First-principles data

With HSE06@PBE, we obtain for the (010) surface of InGaAlP3 (space group Imm2) (8.0 Å film) an E_vac − E_VBM of 5.81 eV.